Q: What does PBEsol give for interstitial C at the Σ5 (310)[001] symmetric tilt grain boundary in RhAl with the CsCl structure (one solute atom per 0.84 nm²) (remark: not checked against measurements)?
A: The lowest segregation energy relative to an interstitial site in bulk RhAl (negative = favored) is -2.86 eV.